According to HSE06, a Ge vacancy near the interface of SiO2 on relaxed Si0.75Ge0.25(001) (7.9 Å into Si0.75Ge0.25 from interface 1, local environment 1 Ge + 3 Si) (remark: one site in one model; this method missed its lab check) has an ε_vert(0→-1) − E_VBM(Si0.75Ge0.25) of 0.69 eV, a Franck-Condon relaxation energy in charge state -1 after the vertical transition from 0 of 0.31 eV, an ε_vert(-1→0) − E_VBM(Si0.75Ge0.25) of 0.15 eV, a Franck-Condon relaxation energy in charge state 0 after the vertical transition from -1 of 0.24 eV and a mass-weighted distortion ΔQ (0/-1) of 6.7 amu^½ Å.